DFT results

Within r2SCAN, orthorhombic LaPtGa2 in Cmcm, no. 63 is found to have a field gradient Vzz (Pt) of 19.1 ×10²¹ V/m² and a field gradient's asymmetry (Pt) of 0.75.

Within r²SCAN+SOC, orthorhombic Mn2WGe in Pmmm, no. 47 is found to have an orbital moments (spins along a, Mn) of 0.050 μB.

orthorhombic MnAu2Zn8 in Immm, no. 71 was studied in r²SCAN+SOC, where its magnetic anisotropy constant equals 0.57 MJ/m³, its magnetic anisotropy energy equals 0.60 meV per magnetic atom and its magnetic anisotropy field equals 6.3 T.

Within r2SCAN, trigonal CaAgAu2Ga2 in P-3m1, no. 164 is found to have a field gradient Vzz (Au) of 15.9 ×10²¹ V/m², a field gradient's asymmetry (Au) of 0.00, a quadrupole coupling size (Au) of 211 MHz and a highest NQR line (Au) of 105 MHz.

197Au Mössbauer spectroscopy of orthorhombic Y3Au4Si4 in Immm, no. 71 was studied in r2SCAN, where its quadrupole splitting (Au) equals -1.22 mm/s, its field gradient Vzz (Au) equals -10.9 ×10²¹ V/m² and its field gradient's asymmetry (Au) equals 0.57.

Rb4NaCe3S8 in R-3m was studied in HSE06, where its sizes of the largest moments within atomic spheres (Ce) equals 0.99 μB.

Within r²SCAN+SOC, tetragonal Cu2NiSbS4 in I-42m, no. 121 is found to have an orbital moments (spins along c, Ni) of 0.106 μB.

monoclinic Cu3Au2Be2 in C2/m, no. 12 was studied in r2SCAN, where its field gradient Vzz (Au) equals -18.6 ×10²¹ V/m², its field gradient's asymmetry (Au) equals 0.44, its quadrupole coupling size (Au) equals 245 MHz, its highest NQR line (Au) equals 127 MHz and its field gradient Vzz (Be) equals 0.18 ×10²¹ V/m².

Within r2SCAN, wurtz-stannite Li2CdGeO4 is found to have a mean linear thermal expansion (200 K) of 6.8 ppm/K, a mean linear thermal expansion (300 K) of 9.9 ppm/K, a mean linear thermal expansion (400 K) of 11.4 ppm/K, a mean linear thermal expansion (500 K) of 12.3 ppm/K, a mean linear thermal expansion (700 K) of 13.1 ppm/K and a mean linear thermal expansion (1000 K) of 13.6 ppm/K.

Within r²SCAN+SOC, trigonal NbWFe4 in P-3m1, no. 164 is found to have a magnetic anisotropy constant of -2.62 MJ/m³ and a magnetic anisotropy energy of -0.33 meV per magnetic atom.

Within r2SCAN, Na2LiIrO4 in P2/m is found to have a quadrupole coupling size (Ir) of 277 MHz and a highest NQR line (Ir) of 144 MHz.

tetragonal In2IrO6 in P42/mnm, no. 136 was studied in r2SCAN, where its calculated band gap with spin-orbit coupling equals 0.22 eV.

Within r²SCAN+SOC, LaFe2In in Pmma is found to have an orbital moments (spins along c, La) of -0.023 μB, an orbital moments (spins along c, In) of 0.002 μB, an orbital moments (spins along a, La) of -0.015 μB and an orbital moments (spins along a, In) of -0.004 μB.

Within r²SCAN with HSE06 band edges, scandium on the yttrium site in trigonal YSc2N3 in P-3m1, no. 164 (under the most favorable growth conditions for the defect) is found to have a formation energy with Fermi level in mid gap of -0.08 eV.

Hole carriers in monoclinic CsC2N5 in C2/c, no. 15 was studied in HSE06+SOC (remark: The holes are so heavy that they may hop rather than move in bands, which the calculation assumes), where its Seebeck coefficient at 600 K (doping 1e+18 per cm³) equals 778 μV/K, its Seebeck coefficient at 600 K (doping 1e+19 per cm³) equals 579 μV/K, its Seebeck coefficient at 600 K (doping 1e+20 per cm³) equals 380 μV/K and its Seebeck coefficient at 600 K (doping 1e+21 per cm³) equals 176 μV/K.

La7Sn3N2 in Cmmm was studied in r2SCAN, where its universal anisotropy index equals 0.83.

Within r²SCAN+SOC, cubic MgMnO2 in Fd-3m, no. 227 is found to have an orbital moments (spins along c, Mn) of 0.002 μB and an orbital moments (spins along a, Mn) of 0.002 μB.

monoclinic Mg4HgI8 in C2/m, no. 12 was studied in r²SCAN+rVV10, where its field gradient Vzz (Hg) equals -1.09 ×10²¹ V/m², its field gradient's asymmetry (Hg) equals 0.47, its quadrupole coupling size (Hg) equals 10.2 MHz and its highest NQR line (Hg) equals 5.28 MHz.

Within r2SCAN, the 193Ir Mössbauer spectrum of Fe5IrPt4 in Pmmm is found to have a quadrupole splitting (Ir) of -1.15 mm/s, a field gradient Vzz (Ir) of -6.92 ×10²¹ V/m² and a field gradient's asymmetry (Ir) of 0.68.

Within HSE06, tetragonal CoRhTaO6 in P42nm, no. 102 is found to have a calculated band gap of 1.10 eV.

Holes in K3Cu3As2 in R-3m was studied in HSE06+SOC, where its Seebeck coefficient at 300 K (doping 1e+18 per cm³) equals 669 μV/K, its Seebeck coefficient at 300 K (doping 1e+19 per cm³) equals 471 μV/K, its Seebeck coefficient at 300 K (doping 1e+20 per cm³) equals 276 μV/K and its Seebeck coefficient at 300 K (doping 1e+21 per cm³) equals 101 μV/K.

Within r²SCAN+rVV10 with HSE06 band edges, a TiO2(112) [I41/amd]/Bi2GeO5(100) stack (remark: this method missed its lab check) is found to have a conduction offset (film less substrate) of 0.33 eV.

Within r²SCAN+SOC, tetragonal Ba4Hf3S10 in I4/mmm, no. 139 (remark: The undoped crystal's own electrons and holes change the coefficient by 10 μV/K or more up to 10¹⁹ per cm³ at 900 K, and the second set's often at heavier doping and lower temperature too. Those values hang on the gap, and on giving electrons and holes the same relaxation time. r2SCAN usually makes a gap too narrow. HSE06 gives these bands a gap of 1.43 eV) is found to have a undoped conductivity over relaxation time (c, 600 K) of 4.7e-05 ×10¹⁸ per Ω m s and a undoped conductivity over relaxation time (c, 900 K) of 0.0013 ×10¹⁸ per Ω m s.

monoclinic Pd3PtSb in C2/m, no. 12 was studied in r2SCAN, where its field gradient Vzz (Pt) equals -9.55 ×10²¹ V/m² and its field gradient's asymmetry (Pt) equals 0.52.

Vanadium on the yttrium site in triclinic BaY2Si2O7F2 in P-1, no. 2 (2i site, fractional coordinates 0.17, 0.2, 0.62, growth regime where this defect forms most readily) was studied in r²SCAN with HSE06 band edges, where its formation energy with Fermi level at valence band top (charge +2) equals -2.58 eV, its formation energy with Fermi level at valence band top (charge +1) equals -1.34 eV, its formation energy with Fermi level at valence band top (charge 0) equals 0.99 eV, its formation energy with Fermi level at valence band top (charge -1) equals 5.11 eV and its formation energy with Fermi level at valence band top (charge -2) equals 12.30 eV.

Within r²SCAN with HSE06 band edges, manganese on the zinc site in cubic spinel ZnIn2O4 (under the most favorable growth conditions for the defect) (remark: further charges may be stable; Its formation energy is below zero at every Fermi level, so either the crystal takes up this defect in bulk, or a competing phase that would limit it isn't listed) is found to have a formation energy with Fermi level at valence band top (charge 0) of -0.14 eV.

an YNi2(110)/NbSe3(001) junction was studied in r²SCAN+rVV10, where its work of separation equals 2.31 J/m², its shortest distance across equals 2.25 Å and its contact potential equals -1.27 eV.

Within r²SCAN+SOC, orthorhombic HfTe5 in Cmcm, no. 63 (remark: The undoped crystal's own electrons and holes change the coefficient by 10 μV/K or more up to 10¹⁹ per cm³ at 300 K, up to 10²⁰ at 600 K and up to 10²⁰ at 900 K, and the second set's often at heavier doping and lower temperature too. Those values, of which some even have their sign reversed, hang on the overlap, and on giving electrons and holes the same relaxation time. r2SCAN can close a real gap. HSE06 gives these bands a gap of 0.06 eV) is found to have a undoped Seebeck coefficient with scattering by density of states (300 K) of 23 μV/K.

Within r²SCAN+rVV10 with HSE06 band edges, a Bi4Si3O12(100)/SnO(001) stack (remark: this method missed its lab check) is found to have a conduction offset (film less substrate) of 1.52 eV.

hexagonal Zr4AuC2P in P-6m2, no. 187 was studied in r2SCAN (remark: metallic, and in good metals electrons carry most of the heat), where its minimum lattice thermal conductivity equals 1.0 W/(m K).

Within r²SCAN+SOC, ZrTi2In in P4/mmm is found to have an orbital moments (spins along c, Ti) of -0.021 μB and an orbital moments (spins along a, Ti) of -0.025 μB.

Within r²SCAN with HSE06 band edges, aluminum on the germanium site in rhombohedral BaGeF6 in R-3m, no. 166 (under the most favorable growth conditions for the defect) (remark: further charges may be stable) is found to have a formation energy with Fermi level in mid gap of -0.83 eV.